DFT results

the reaction MoCp(CO)2(NO)* → Mo(cyclo[CCHCHCHCH])(CO)2(NO)* + H* on Mo(110) precovered with 9.1 CO per nm², 1.75 nm² cell | harmonic transition-state theory on RPBE//rev-vdW-DF2 (remark: the barrier may be too high, as the path starts above the reactants' lowest state; the layer rearranges into a higher form than its reference, and a lower one may exist; any barrier to entering the layer is left out; may be too fast, as any rise to the separated fragments isn't counted) | log10(sr) at 300 °C, with sr the reactive sticking coefficient without blocking by the layer -25.5
Ir(acac)(CO)2* → Ir(CO)2* + acac* on Ir(211) with 4.4 Al per nm² preadsorbed, 1.82 nm² cell, acac: acetylacetonate | harmonic transition-state theory on RPBE//rev-vdW-DF2 (remark: no saddle, as the path falls straight to the products; may be too fast, as any rise to the separated fragments isn't counted) | log10 of the fraction of gas-phase collisions with the surface that lead to reaction at 300 °C 0.0
reaction Ru(CH3)Cp(CO)2* → Ru(CH3)Cp(CO)* + CO* on Ru(0001) precovered with 7.5 CO per nm², 1.59 nm² cell | harmonic transition-state theory on RPBE//rev-vdW-DF2 (remark: may be too fast, as any rise to the separated fragments isn't counted) | log10(sr) at 300 °C, with sr the reactive sticking coefficient without blocking by the layer -21.9
the reaction Rh(hfac)(CO)2* → Rh(CF3C(O)CC(CF3)O)(CO)2* + H* on Rh(111) precovered with 7.6 O per nm², 1.57 nm² cell, hfac: hexafluoroacetylacetonate | harmonic transition-state theory on RPBE//rev-vdW-DF2 (remark: the layer has a lower arrangement that the search missed; the barrier may be too high, as the path starts above the reactants' lowest state; the surface itself rearranges; the layer rearranges into a higher form than its reference, and a lower one may exist; the search may have missed a lower arrangement of the layer; may be too fast, as any rise to the separated fragments isn't counted) | log10(sr) at 300 °C, with sr the reactive sticking coefficient without blocking by the layer -38.8
the reaction Si2H6* → SiH3SiH2* + H* on Si-terminated CoSi2(111) precovered with 3.4 (EtCp) per nm², 1.49 nm² cell | harmonic transition-state theory on RPBE//rev-vdW-DF2 (remark: the layer has a lower arrangement that the search missed; the barrier may be too high, as the path starts above the reactants' lowest state; a lower path may have been missed) | log10(sr) at 300 °C, with sr the reactive sticking coefficient without blocking by the layer -31.8